First-principles data

compound  symmetry  system  theory  remark  result
SiHCl$_{3}$(a) → SiHCl$_{2}$(a) + Cl(a) on Si-terminated t-WSi$_{2}$(112) predosed to a coverage of 6.4 Br atoms/nm²  -  1.24 nm² surface supercell  rev-vdW-DF2  the layer has a lower arrangement that the search missed; the barrier may be too high, as the path starts above the reactants' lowest state; the surface itself rearranges; the layer rearranges into a higher form than its reference, and a lower one may exist  Cl-Si distance in the transition state (breaking bond) 2.49 Å; magnitude of the transition state's imaginary frequency (rigid slab) 134 cm-1; net Bader charge on the adsorbate in the transition state -0.46 e; zero-point correction to the forward barrier -0.04 eV
Ru(CH$_{2}$CHCHCH$_{2}$)(CO)$_{3}$ on O/Ru(0001) at an O precoverage of 10.1 atoms/nm²  -  1.59 nm² surface supercell  rev-vdW-DF2  a ligand is bound by another atom than usual  shortest bond from adsorbate Ru to surface Ru 2.65 Å; shortest bond from adsorbate C to surface Ru 2.06 Å; longest Ru-C bond length within the adsorbate 2.21 Å; longest C-C bond length within the adsorbate 1.45 Å; longest C-O bond length within the adsorbate 1.24 Å; Ru-O bond length within the adsorbate 2.23 Å
beta-Ga2O3  C2/m  Ag on Ga's site, charge +2, on the Ga site with 6 O at 1.94 to 2.07 Å  r2SCAN  such values missed their lab check, which had only other elements  initial-state Ga 2p binding-energy shift from the perfect crystal (mean over 4 atoms 3.1 Å from the defect's centre) 0.81 eV; initial-state Ga 2p binding-energy shift from the perfect crystal (mean over 3 atoms 3.4 Å from the defect's centre, the lower in value of 2 sorts there) 0.74 eV; initial-state Ga 2p binding-energy shift from the perfect crystal (mean over 2 atoms 3.4 Å from the defect's centre, the higher in value of 2 sorts there) 0.82 eV
transition state of the gas-phase reaction CoCp2 + SiCl(OSiH3)3 → CoCpCl + Si(OSiH3)3(cyclo[CHCHCHCHCH])  -  doublet path; second reactant: a molecular model of a chloride; surface modeled: silica  ωB97X-D3(BJ)  -  Co-C distance (breaking bond) 2.03 Å; Co-C Mayer bond order (breaking bond) 1.86; Si-Cl distance (breaking bond) 2.95 Å; Si-Cl Mayer bond order (breaking bond) 0.22; Co-Cl distance (forming bond) 3.13 Å; Co-Cl Mayer bond order (forming bond) 0.19
initially clean asymmetric-dimer Ge(100)-p(2×2) with O added to a coverage of 3.1 × 10¹⁴ atoms/cm²  -  recoil ejection of O from the surface, O atom 0.13 Å below the topmost atom, with 2 O-Ge bonds to the surface, recoil along the outward surface normal, 1.28 nm² cell, 0 K  r2SCAN molecular dynamics  this method missed its lab check on differences between elements' cohesive energies; from the kinematics of one elastic head-on hit from behind, so not a sputtering threshold  minimum He ion energy to give the threshold recoil 12.1 eV; minimum Ne ion energy to give the threshold recoil 7.86 eV; minimum Ar ion energy to give the threshold recoil 9.50 eV; minimum Kr ion energy to give the threshold recoil 14.4 eV; minimum Xe ion energy to give the threshold recoil 20.0 eV; minimum electron energy to give the threshold recoil 53.7 keV
Ru/Pt(111) (single adatom, 1.5% biaxial tensile strain)  -  -  PBEsol  not checked against measurements  hopping diffusion barrier in the easiest direction 0.375 eV
amorphous MgAl2O4  -  one He atom, at one cell's bottleneck, in a ring of 3 Al, 1 Mg and 4 O atoms, centred 1.68 Å from the nearest atom of the undisturbed glass, closest contact He to Al 1.93 Å  r2SCAN on r2SCAN+rVV10 geometries  not checked against measurements; a learned potential made the glass  barrier to permeation (highest point of the easiest path through the glass, relative to the free gas) 1.60 eV; barrier to diffusion (highest point of the easiest path through the glass, relative to the lowest site) 1.27 eV
Si–N bond cleavage by F⁻ in the silicon nitride cluster model SiF$_{3}$-N(SiH$_{3}$)$_{2}$ in aqueous solution  -  1 extra explicit H2O, etchant concentration 1 mol/L, stepwise via adduct  B3LYP-D4/C-PCM  this method missed its lab check; with so few waters the barrier may be far off; ωB97M-V's Si-N barriers are far below those from measured etch rates  Gibbs energy rise at 25 °C (between the two points that set ωB97M-V's barrier) 78.0 kJ/mol
the aqueous cleavage of the Hf-O bond of HfF3-OSi(OH)3 (a cluster model of a silicate of Hf) by HCl  -  3 further explicit waters, etchant at 1 mol/L, its parts already together, a path on which the metal first binds the new group  ωB97M-V/C-PCM//B3LYP-D4  this method missed its lab check; includes the metal's uptake of water; the metal may hold too few waters; forms with a further bridge, which can be much lower, were left out  Gibbs energy of the reactant complex relative to the separated reactants (25 °C) -111.5 kJ/mol; Gibbs energy of the first transition state relative to the separated reactants (Hf-Cl forms, 25 °C) -68.3 kJ/mol; Gibbs energy of the first intermediate relative to the separated reactants (with the bond whole and a new group other than water on the metal, 25 °C) -107.0 kJ/mol; Gibbs energy of the second intermediate relative to the separated reactants (with the bond whole and a new group other than water on the metal, 25 °C) -109.9 kJ/mol; Gibbs energy of the third transition state relative to the separated reactants (Hf-O breaks, 25 °C) -100.5 kJ/mol
reaction Mo(PhEt)2* → Mo(PhEt)* + PhEt* on Mo(110) precovered with 9.1 NH per nm²  -  1.75 nm² cell, PhEt: ethylbenzene  harmonic transition-state theory on optB88-vdW//rev-vdW-DF2  the same calculation in rev-vdW-DF2 missed its lab check on clean surfaces' barriers; the program warned about an electronic state; the layer has a lower arrangement that the search missed; the path may rise further; only an estimate, as no saddle converged; may be too fast, as any rise to the separated fragments isn't counted  log10 of the forward rate constant in s⁻¹ (200 °C) -4.3; log10 of the forward rate constant in s⁻¹ (300 °C) -1.3; log10 of the forward rate constant in s⁻¹ (400 °C) 0.8
Se-doped 2H-MoTe$_{2}$ (P63/mmc) with 2.08% of Te sites substituted (5.4×10²⁰ cm⁻³)  -  layered bulk, neutral dopants in a periodic supercell, undoped r2SCAN+rVV10 lattice parameters, without SOC  LAK on r2SCAN+rVV10 geometries  the same calculation in HSE06 missed its lab check  computed change in the band gap on doping (between the host-like band edges) 0.000 eV
W  Pm-3n  dissolved Rh  optB86b-vdW on r2SCAN geometries  the same calculation in r2SCAN missed its lab check  equilibrium activation energy of diffusion as an interstitial, from its most stable site 6.95 eV
intermediate in the aqueous oxidation of the Ge-Si bond of Ge(OH)3-SiH3 (a cluster model of SiGe) by peracetic acid  -  3 further explicit waters, etchant at 1 mol/L, multistep oxidation; at this point: with the bond broken and nothing in its place  B3LYP-D4/C-PCM  -  Ge-Si distance (bond to the leaving group) 4.433 Å
a-SiO$_{2}$ with 4.1 surface OH sites per nm²  -  band of the antisymmetric deformation of CH3 bonded to C (mixed with the scissor of CH2 bonded to C and N; 3 modes per cell) at the reacting site after the step (O)2Hf(NEtMe)2* + H2O → (O)2Hf(NEtMe)(OH)* + HNEtMe (earlier: Hf(NEtMe)4 binds at O-H and loses NEtMe as HNEtMe, then the grafted group loses NEtMe as HNEtMe to another O-H), 1.5 nm² supercell  PBEsol  such values missed their lab check in r2SCAN+rVV10; one small patch, and a learned potential made the glass; the product may have lower forms  harmonic wavenumber (intensity-weighted mean) 1418 cm-1
zinc-blende InP  No. 216  $\mathrm{Pd_{i}}$, in the most stable geometry along its diffusion pathway  HSE06  the same calculation in r2SCAN missed its lab check  isotropic principal value of the elastic dipole (positive if it expands the crystal) (charge 0) 3.9 eV
gaseous Rh(CO)(PMe3)  -  name: carbonyl(trimethylphosphine)rhodium  binary-encounter-Bethe (BEB) theory on G0W0 levels//ωB97X-D3(BJ)  not checked against measurements  peak total electron-impact ionization cross section 24.6 Å²; electron energy at the peak of the ionization cross section 72 eV